{"compound": "InGaZnO4 (R3m) with [Al_In] = 7.7×10²⁰ cm⁻³ (6.25% of all In sites)", "system": "crystal with separate Ga and Zn layers, neutral dopants in a periodic supercell, undoped r2SCAN lattice parameters, without SOC", "method": "TASK on r²SCAN geometries", "remark": "not checked against measurements", "doped-to-undoped conduction band velocity ratio at the filling level for one electron per dopant, corrected for supercell band folding": 0.99, "spectral weight retained by the unfolded CB at the energy that one electron per dopant would fill it to [%]": 99, "Al contribution to the conduction band at the energy reached by filling it with one electron per dopant [%]": 0.3, "contribution of the replaced host atom to the conduction band before doping, at the Fermi level for one electron per dopant [%]": 1.7}
{"compound": "Ia-3 In2O3 containing 1.9×10²¹ Sc atoms/cm³ in place of 6.25% of the In atoms", "system": "neutral dopants periodically arranged on sites of symmetry 2 with 6-fold oxygen coordination, undoped lattice constants from r2SCAN, SOC omitted", "method": "LAK on r²SCAN geometries", "remark": "not checked against measurements; another form is close in energy, and other methods may prefer it", "doped-to-undoped conduction band velocity ratio at the filling level for one electron per dopant, corrected for supercell band folding": 0.97, "spectral weight retained by the unfolded CB at the energy that one electron per dopant would fill it to [%]": 96, "Sc contribution to the conduction band at the energy reached by filling it with one electron per dopant [%]": 1.5, "contribution of the replaced host atom to the conduction band before doping, at the Fermi level for one electron per dopant [%]": 3.4}
{"compound": "zinc-blende SiC (3C, F-43m) containing 7.6×10²⁰ Ga atoms/cm³ in place of 1.56% of the Si atoms", "system": "periodic dopants in charge state q = 0, undoped lattice parameters from r2SCAN, w/o SOC", "method": "HSE06 on r²SCAN geometries", "remark": "not checked against measurements; its carriers are neither clearly free nor bound", "band velocity relative to the undoped band's (corrected for the array's band folding, valence band, at the level that one hole per dopant would reach)": 0.88, "surviving spectral weight of the unfolded band (VB, at the energy for 1 hole/dopant) [%]": 74, "share of the band on Ga (valence band, at the level that one hole per dopant would reach) [%]": 5.0, "share of the band on the replaced atom before doping (valence band, at the level that one hole per dopant would reach) [%]": 0.4}
{"compound": "Si3Ge (P-4m2) with B on 3.12% of the Ge sites (3.8×10²⁰ cm⁻³)", "system": "ordered alloy, periodic array of neutral dopants, at the undoped r2SCAN lattice, no spin-orbit coupling", "method": "r2SCAN", "remark": "not checked against measurements", "carrier group velocity at the Fermi surface divided by that of the pristine host band, corrected for the array's zone folding": 0.99, "Bloch character of the unfolded band at the Fermi energy [%]": 99, "boron admixture in the band at the Fermi energy [%]": 1.0, "contribution of the replaced host atom to the band at the Fermi surface before doping [%]": 1.1}
{"compound": "3C-SiC (F-43m) with Ge on 1.56% of the Si sites (7.6×10²⁰ cm⁻³)", "system": "periodic array of neutral dopants, at the undoped r2SCAN lattice, no spin-orbit coupling", "method": "HSE06 on r²SCAN geometries", "remark": "not checked against measurements", "doped-to-undoped conduction band velocity ratio at the filling level for one electron per dopant, corrected for supercell band folding": 1, "spectral weight retained by the unfolded CB at the energy that one electron per dopant would fill it to [%]": 100, "Ge contribution to the conduction band at the energy reached by filling it with one electron per dopant [%]": 1.2, "contribution of the replaced host atom to the conduction band before doping, at the Fermi level for one electron per dopant [%]": 1.1}
{"compound": "GaAs (F-43m) with Sn on 6.25% of the Ga sites (1.4×10²¹ cm⁻³)", "system": "periodic array of neutral dopants, at the undoped r2SCAN lattice, no spin-orbit coupling", "method": "r2SCAN", "remark": "not checked against measurements", "carrier group velocity at the Fermi surface divided by that of the pristine host band, corrected for the array's zone folding": 0.99, "Bloch character of the unfolded band at the Fermi energy [%]": 85, "tin admixture in the band at the Fermi energy [%]": 12, "contribution of the replaced host atom to the band at the Fermi surface before doping [%]": 3.9}
{"compound": "zinc-blende SiC (3C, F-43m) containing 7.6×10²⁰ P atoms/cm³ in place of 1.56% of the Si atoms", "system": "periodic dopants in charge state q = 0, undoped lattice parameters from r2SCAN, w/o SOC", "method": "LAK on r²SCAN geometries", "remark": "not checked against measurements", "carrier group velocity at the Fermi surface divided by that of the pristine host band, corrected for the array's zone folding": 0.99, "Bloch character of the unfolded band at the Fermi energy [%]": 99, "phosphorus admixture in the band at the Fermi energy [%]": 3.3, "contribution of the replaced host atom to the band at the Fermi surface before doping [%]": 1.2}
{"compound": "F-43m InAs containing 5.6×10²⁰ cm⁻³ of Zn_In defects (3.12% of In sites)", "system": "periodic dopant array, charge state q = 0, cell fixed to the undoped r2SCAN+rVV10 lattice, no SOC", "method": "r2SCAN", "remark": "not checked against measurements", "carrier group velocity at the Fermi surface divided by that of the pristine host band, corrected for the array's zone folding": 0.99, "Bloch character of the unfolded band at the Fermi energy [%]": 98, "zinc admixture in the band at the Fermi energy [%]": 1.4, "contribution of the replaced host atom to the band at the Fermi surface before doping [%]": 0.8}